Simulation summary

Q: What does DFT-r2SCAN give for the (100) surface of α-Sr2VO4 (space group I4/mmm) (7.6 Å film)?
A: The vacuum work function is 2.52 eV.

Task: estimate the DFT-PBEsol result for a (110) film of NaBa2RuO6 (about 12 Å thick, with C for the outermost O).
Answer: vacuum work function 4.77 eV